First-principles data

compound & system & functional & remark & result \\
\hline
supported Ta_6 cluster on bare RuAl(110) & lowest form found, unreacted with the surface & r2SCAN+rVV10 & this method missed its lab check; the program warned about an electronic state; the slab's magnetism may be an artefact & energy gain per atom on clustering of isolated adatoms (positive if clustering is favorable) 0.05 eV; energy to remove one atom from the cluster as an isolated adatom 0.12 eV; energy per atom above the bulk-metal reference 0.72 eV; Eb/n relative to isolated gas-phase atoms (positive = bound) 7.59 eV; ΔE of fission into supported clusters of size 4 and 2 0.98 eV; ΔE of fission into supported clusters of size 3 and 3 0.76 eV \\
iron cluster (n = 4) on a monolayer WS2 support & lowest form found, unreacted with the surface & rev-vdW-DF2 & the same calculation in r2SCAN+rVV10 missed its lab check & energy gain per atom on clustering of isolated adatoms (positive if clustering is favorable) 0.91 eV; energy per atom above the bulk-metal reference 2.17 eV; Eb/n relative to isolated gas-phase atoms (positive = bound) 2.86 eV \\
2-atom Pt nanocluster on a bare rutile TiO2(110) support & lowest form found, unreacted with the surface & rev-vdW-DF2 & the same calculation in r2SCAN+rVV10 missed its lab check; depends on the slab's thickness & energy gain per atom on clustering of isolated adatoms (positive if clustering is favorable) 0.65 eV; energy to remove one atom from the cluster as an isolated adatom 1.31 eV; energy per atom above the bulk-metal reference 2.72 eV \\
In_3 on Si(111) terminated with 1 ML CH3, counted as one CH3 per top Si atom & lowest form found, unreacted with the surface & r2SCAN+rVV10 & this method missed its lab check & energy gain per atom on clustering of isolated adatoms (positive if clustering is favorable) 0.91 eV; energy to remove one atom from the cluster as an isolated adatom 1.40 eV; Eb/n relative to isolated gas-phase atoms (positive = bound) 1.18 eV \\
6-atom Sb nucleus on an Al(111) substrate & lowest form found, unreacted with the surface & r2SCAN+rVV10 & this method missed its lab check & energy gain per atom on clustering of isolated adatoms (positive if clustering is favorable) -0.21 eV; energy to remove one atom from the cluster as an isolated adatom -0.21 eV; Eb/n relative to isolated gas-phase atoms (positive = bound) 3.06 eV; ΔE of fission into supported clusters of size 4 and 2 -0.05 eV; ΔE of fission into supported clusters of size 3 and 3 -0.20 eV \\
antimony cluster (n = 6) on a monolayer MoSe2 support & lowest form found, unreacted with the surface & HSE06+D3(BJ)//r2SCAN+rVV10 & the same calculation in r2SCAN+rVV10 missed its lab check & energy gain per atom on clustering of isolated adatoms (positive if clustering is favorable) 2.07 eV; Eb/n relative to isolated gas-phase atoms (positive = bound) 2.56 eV; ΔE of fission into supported clusters of size 4 and 2 1.50 eV \\
5-atom Sn nucleus on an Ag(111) substrate & lowest form found, unreacted with the surface & r2SCAN+rVV10 & this method missed its lab check & energy gain per atom on clustering of isolated adatoms (positive if clustering is favorable) 0.65 eV; energy to remove one atom from the cluster as an isolated adatom 0.77 eV; Eb/n relative to isolated gas-phase atoms (positive = bound) 3.62 eV; ΔE of fission into supported clusters of size 3 and 2 0.80 eV \\
a 6-atom Rh cluster on β-Si3N4(10-10) with 4.5 NH2 and 4.5 NH per nm² & lowest form found, unreacted with the surface & PBEsol & the same calculation in r2SCAN+rVV10 missed its lab check; an atom lies within the surface; may include a change of the surface itself & energy gain per atom on clustering of isolated adatoms (positive if clustering is favorable) 1.51 eV \\
a 5-atom Sb cluster on W(110), with half a layer of O in threefold hollows (2×1) & lowest form found, unreacted with the surface & RPBE & the same calculation in r2SCAN+rVV10 missed its lab check; the flat form isn't level & energy gain per atom on clustering of isolated adatoms (positive if clustering is favorable) -0.28 eV; Eb/n relative to isolated gas-phase atoms (positive = bound) 2.37 eV; ΔE of fission into supported clusters of size 3 and 2 -1.19 eV \\
Sn_3 cluster on the bare buckled-dimer Ge(100) surface in its p(2×2) cell & lowest form found, unreacted with the surface & r2SCAN+rVV10 & this method missed its lab check; the flat form isn't level & energy gain per atom on clustering of isolated adatoms (positive if clustering is favorable) 0.38 eV; energy to remove one atom from the cluster as an isolated adatom 0.45 eV; Eb/n relative to isolated gas-phase atoms (positive = bound) 3.57 eV \\
Fe cluster (n = 5) deposited on α-cristobalite SiO2(101) with 4.9 Q³ (single) silanols per nm² & lowest form found, unreacted with the surface & PBEsol & the same calculation in r2SCAN+rVV10 missed its lab check; rests on an intact structure that is metastable against reacting with the surface & energy gain per atom on clustering of isolated adatoms (positive if clustering is favorable) 2.31 eV; energy per atom above the bulk-metal reference 2.58 eV; Eb/n relative to isolated gas-phase atoms (positive = bound) 3.08 eV; ΔE of fission into supported clusters of size 3 and 2 3.98 eV \\
Co_4 cluster on the clean distorted cubic TaN(100) surface & lowest form found, unreacted with the surface & RPBE & the same calculation in r2SCAN+rVV10 missed its lab check; the intact adatom is only metastable; a soft, vacancy-free slab, unlike the real crystal; the flat form isn't level & energy gain per atom on clustering of isolated adatoms (positive if clustering is favorable) 0.60 eV; energy to remove one atom from the cluster as an isolated adatom 0.96 eV \\
cluster of 2 platinum atoms on an octahedrally coordinated (1T) PtSe2 monolayer & lowest form found, unreacted with the surface & r2SCAN+rVV10 & this method missed its lab check; rests on an intact structure that is metastable against reacting with the surface & energy gain per atom on clustering of isolated adatoms (positive if clustering is favorable) 0.37 eV; energy to remove one atom from the cluster as an isolated adatom 0.73 eV; energy per atom above the bulk-metal reference 2.62 eV; Eb/n relative to isolated gas-phase atoms (positive = bound) 3.49 eV \\
a 2-atom Ag cluster on bare RuO2(110) & lowest form found, unreacted with the surface & PBEsol & the same calculation in r2SCAN+rVV10 missed its lab check; the slab's magnetism may be an artefact & energy gain per atom on clustering of isolated adatoms (positive if clustering is favorable) 0.57 eV; energy to remove one atom from the cluster as an isolated adatom 1.15 eV; energy per atom above the bulk-metal reference 0.87 eV; Eb/n relative to isolated gas-phase atoms (positive = bound) 2.21 eV \\
2-atom Co cluster on bare hexagonal La2O3(0001) & lowest form found, unreacted with the surface & r2SCAN+rVV10 & this method missed its lab check & energy gain per atom on clustering of isolated adatoms (positive if clustering is favorable) 0.67 eV; energy to remove one atom from the cluster as an isolated adatom 1.35 eV; Eb/n relative to isolated gas-phase atoms (positive = bound) 2.44 eV \\
supported Mn_5 cluster on bare MgO(100) & lowest form found, unreacted with the surface & rev-vdW-DF2 & the same calculation in r2SCAN+rVV10 missed its lab check; a cluster changed between flat and heaped in this method & energy gain per atom on clustering of isolated adatoms (positive if clustering is favorable) 1.00 eV; energy to remove one atom from the cluster as an isolated adatom 1.59 eV; Eb/n relative to isolated gas-phase atoms (positive = bound) 1.87 eV; ΔE of fission into supported clusters of size 3 and 2 2.68 eV \\
2-atom Re nucleus on a Ti(0001) substrate & lowest form found, unreacted with the surface & RPBE & the same calculation in r2SCAN+rVV10 missed its lab check; the slab's magnetism may be an artefact & energy gain per atom on clustering of isolated adatoms (positive if clustering is favorable) 0.09 eV; energy to remove one atom from the cluster as an isolated adatom 0.17 eV; energy per atom above the bulk-metal reference 1.06 eV; Eb/n relative to isolated gas-phase atoms (positive = bound) 5.98 eV \\
a 5-atom Zn cluster on TiN(111), with a full layer of F in the places of the next N & lowest form found, unreacted with the surface & r2SCAN+rVV10 & this method missed its lab check; a larger cell may hold a lower, longer shape; an idealized termination & energy gain per atom on clustering of isolated adatoms (positive if clustering is favorable) 0.34 eV; energy to remove one atom from the cluster as an isolated adatom 0.34 eV; energy per atom above the bulk-metal reference 1.23 eV; Eb/n relative to isolated gas-phase atoms (positive = bound) 0.45 eV; ΔE of fission into supported clusters of size 3 and 2 1.06 eV \\
a 2-atom Ni cluster on hydroxylated monoclinic HfO2(-111), with 2.3 terminal OH and 2.3 bridging OH per nm² & lowest form found, unreacted with the surface & r2SCAN+rVV10 & this method missed its lab check & energy gain per atom on clustering of isolated adatoms (positive if clustering is favorable) 0.05 eV; energy to remove one atom from the cluster as an isolated adatom 0.09 eV; energy per atom above the bulk-metal reference 2.05 eV; Eb/n relative to isolated gas-phase atoms (positive = bound) 2.80 eV \\
a 2-atom Zn cluster on bare NiSi(010), in the setting Pnma, whose b is the shortest axis & lowest form found, including any reaction with the surface & RPBE & the same calculation in r2SCAN+rVV10 missed its lab check; it reacts with the surface, and a lower structure may well be missing; the thin slab distorts; the surface is metastable, as it has a lower form & energy gain per atom on clustering of isolated adatoms (positive if clustering is favorable) -0.04 eV; energy per atom above the bulk-metal reference -0.39 eV; Eb/n relative to isolated gas-phase atoms (positive = bound) 1.13 eV \\
supported Pd_5 cluster on bare NiAl(110) & lowest form found, unreacted with the surface & RPBE & the same calculation in r2SCAN+rVV10 missed its lab check & energy gain per atom on clustering of isolated adatoms (positive if clustering is favorable) 0.10 eV; Eb/n relative to isolated gas-phase atoms (positive = bound) 3.29 eV; ΔE of fission into supported clusters of size 3 and 2 0.24 eV \\
6-atom Zn nucleus on a Cu(100) substrate & lowest form found, unreacted with the surface & r2SCAN+rVV10 & this method missed its lab check; a larger cell may hold a lower, longer shape & energy gain per atom on clustering of isolated adatoms (positive if clustering is favorable) 0.15 eV; energy to remove one atom from the cluster as an isolated adatom 0.22 eV; energy per atom above the bulk-metal reference -0.19 eV; Eb/n relative to isolated gas-phase atoms (positive = bound) 1.87 eV; ΔE of fission into supported clusters of size 4 and 2 0.26 eV; ΔE of fission into supported clusters of size 3 and 3 0.22 eV \\
a 6-atom Al cluster on bare TiC(100) & lowest form found, unreacted with the surface & RPBE & the same calculation in r2SCAN+rVV10 missed its lab check; a much lower form may have been missed & energy gain per atom on clustering of isolated adatoms (positive if clustering is favorable) 0.88 eV; energy per atom above the bulk-metal reference 0.01 eV; Eb/n relative to isolated gas-phase atoms (positive = bound) 3.15 eV; ΔE of fission into supported clusters of size 4 and 2 1.85 eV; ΔE of fission into supported clusters of size 3 and 3 2.84 eV \\
a 3-atom Nb cluster on bare AlN(10-10) & lowest form found, unreacted with the surface & PBEsol & the same calculation in r2SCAN+rVV10 missed its lab check; the flat form isn't level & energy gain per atom on clustering of isolated adatoms (positive if clustering is favorable) 1.38 eV; energy to remove one atom from the cluster as an isolated adatom 2.71 eV; energy per atom above the bulk-metal reference 1.94 eV \\
a 6-atom Bi cluster on monolayer 1T-SnS2 & lowest form found, unreacted with the surface & rev-vdW-DF2 & the same calculation in r2SCAN+rVV10 missed its lab check; the intact adatom is only metastable & energy gain per atom on clustering of isolated adatoms (positive if clustering is favorable) 1.04 eV; energy to remove one atom from the cluster as an isolated adatom 0.96 eV \\
a 2-atom Rh cluster on bare Si0.5Ge0.5(100), with buckled dimers (p(2×2)) & lowest form found, including any reaction with the surface & rev-vdW-DF2 & the same calculation in r2SCAN+rVV10 missed its lab check; an atom lies within the surface; the lowest form lies wholly beneath the top layer; it reacts with the surface, and a lower structure may well be missing & energy gain per atom on clustering of isolated adatoms (positive if clustering is favorable) 0.45 eV; energy per atom above the bulk-metal reference 0.11 eV \\
supported Mg_3 cluster on bare InP(110) & lowest form found, unreacted with the surface & rev-vdW-DF2 & the same calculation in r2SCAN+rVV10 missed its lab check; may include a change of the surface itself; the intact adatom is only metastable; a cluster fell apart in this method; the flat form isn't level & energy gain per atom on clustering of isolated adatoms (positive if clustering is favorable) -0.03 eV; energy to remove one atom from the cluster as an isolated adatom 0.35 eV \\
supported Sn_3 cluster on bare ZrN(100) & lowest form found, unreacted with the surface & RPBE & the same calculation in r2SCAN+rVV10 missed its lab check & energy gain per atom on clustering of isolated adatoms (positive if clustering is favorable) -0.08 eV; energy to remove one atom from the cluster as an isolated adatom -0.13 eV; Eb/n relative to isolated gas-phase atoms (positive = bound) 2.77 eV \\
cluster of 3 In atoms on the clean W termination of WC(0001) & lowest form found, unreacted with the surface & RPBE & the same calculation in r2SCAN+rVV10 missed its lab check & energy gain per atom on clustering of isolated adatoms (positive if clustering is favorable) 0.22 eV; energy to remove one atom from the cluster as an isolated adatom 0.45 eV; Eb/n relative to isolated gas-phase atoms (positive = bound) 2.52 eV \\
a 6-atom Co cluster on bare monoclinic WO3(001) & lowest form found, unreacted with the surface & PBEsol & the same calculation in r2SCAN+rVV10 missed its lab check; may include a change of the surface itself; an atom lies within the surface; includes the cost of raising sunken adatoms to the surface & energy gain per atom on clustering of isolated adatoms (positive if clustering is favorable) -0.08 eV; energy to remove one atom from the cluster as an isolated adatom -0.27 eV \\
Zn_6/Gr & lowest form found, unreacted with the surface & PBEsol & the same calculation in r2SCAN+rVV10 missed its lab check; a larger cell may hold a lower, longer shape & energy gain per atom on clustering of isolated adatoms (positive if clustering is favorable) 0.37 eV; energy to remove one atom from the cluster as an isolated adatom 0.43 eV; energy per atom above the bulk-metal reference 1.16 eV; Eb/n relative to isolated gas-phase atoms (positive = bound) 0.42 eV; ΔE of fission into supported clusters of size 4 and 2 0.63 eV; ΔE of fission into supported clusters of size 3 and 3 1.10 eV \\